Calculated properties

1. delafossite YCuO2 (R-3m), Hg substituting for Cu, 1 in 7: HSE theoretical widest band gap in the vicinity of the Fermi level 1.139 eV, theoretical energy separation between the highest filled and lowest empty states 1.012 eV, total spin magnetic moment of the cell 1 Bohr magnetons, largest single-site spin moment (m<sub>max</sub>) 0.205 Bohr magnetons; vs observed: undoped YCuO2 (phase not stated): optical gap = 3.5 eV